Computed values

When CaHf4N6 (space group No. 12) is calculated with DFT-r2SCAN, the volume is 13.7 Å³ per atom.